DFT results

## SiBr₂CH₃ adsorbed on the (010) surface of ScSi with mixed Sc/Si termination (lattice parameters c < a < b)
rev-vdW-DF2 results
remark: some starts fell apart, so it may be short-lived
longest Si-Br bond length in the adsorbate: 2.69 angstrom